DFT results

Compound & Space group & Case & expt. & Functional & Remark & Result \\
\hline
orthorhombic Cr$_{2}$Mo$_{3}$O$_{12}$ & - & - & - & r²SCAN & - & density 3.57 g/cm³; energy above competing phases -27 meV/atom; cohesive energy 5.61 eV/atom \\
CoNiAlSi2 & P3m1 & - & - & r²SCAN & - & volume 12.2 Å³/atom \\
LaPaO$_{4}$ & No. 88 & ion: O, by: vacancy, directions: 3 & - & HSE06 (on a learned potential's structures, which DFT didn't relax again where its forces were small, with any size correction from that potential's own relaxations, and in HSE06's lattice) & - & migration barrier for O by vacancies in all three directions, by HSE06 0.51 eV \\
Rb$_{2}$Si$_{4}$O$_{9}$ & No. 176 & - & - & HSE06 & - & calculated band gap 6.74 eV \\
Ir$_{3}$Si$_{2}$(01-12) surface & No. 164 & - & - & r²SCAN & - & work function 5.16 eV \\
CaZrTeO$_{6}$ & No. 149 & - & - & HSE06 & - & calculated least direct gap 4.75 eV \\
LaY2SbN & Cmcm & - & - & r²SCAN & - & volume 23.9 Å³/atom \\
Ir$_{2}$Si$_{2}$O$_{7}$ & No. 12 & - & - & HSE06 & - & calculated least direct gap 3.09 eV; calculated band gap with spin-orbit coupling 2.97 eV \\
ScZr$_{2}$V$_{3}$N$_{3}$ & No. 59 & - & - & r²SCAN & - & volume 12.6 Å³/atom \\
La3As2S & Immm & - & - & r²SCAN & - & volume 28.4 Å³/atom \\
Sn$_{2}$(OH)Cl$_{2}$F$_{3}$ & No. 1 & scheme: MBD-FI, parts: layers & - & HSE06+MBD-FI (on r2SCAN+rVV10's structures) & - & exfoliation energy in HSE06+MBD-FI 28.4 meV/Å² \\
AgAl$_{3}$As$_{2}$S$_{2}$ & No. 115 & - & - & a search for surface states (r2SCAN) & - & calculated semilocal surface band gap 1.84 eV \\
Mg$_{23}$SnN$_{16}$ & No. 1 & - & - & r2SCANh & - & volume 12.4 Å³/atom \\
AgMg26Se26At & F-43m & - & - & HSEsol & - & net moment 0.00 μB/atom \\
1T-HfS$_{2}$ & No. 164 & no spin & - & r2SCAN+rVV10 & - & energy of formation -1.82 eV/atom \\
MgIn$_{2}$SiP$_{4}$ & No. 121 & - & - & r2SCAN+rVV10 & - & net moment 0.00 μB/atom \\
Tl$_{2}$HgCdInTa$_{3}$O$_{14}$ & No. 15 & - & - & PBEsol & - & bulk modulus 151 GPa \\
Ge5TeS9 & P-4 & (101) surface & - & r²SCAN & perhaps lowered by a distortion & surface energy 0.53 J/m2 \\
inverse spinel NiFe2O4 & Imma & - & - & r²SCAN & - & volume 10.2 Å³/atom \\
BaTa$_{2}$O$_{6}$ & No. 225 & - & BaTa2O6 (orthorhombic): band gap 4.1 eV & HSE06 & - & calculated band gap 3.68 eV \\
Fe$_{4}$NiGa & No. 12 & - & - & r²SCAN & - & net moment 1.83 μB/atom \\
Cd$_{15}$PbGe$_{8}$Si$_{8}$P$_{32}$(01-1) surface & No. 1 & - & - & r²SCAN & - & surface energy 0.68 J/m2 \\
Hf$_{3}$TaNi$_{4}$InSn$_{3}$ & No. 115 & - & - & r²SCAN & - & bulk modulus 143 GPa \\
Th$_{2}$Rh$_{12}$As$_{7}$(10-10) surface & No. 147 & - & - & r²SCAN & - & work function 4.71 eV \\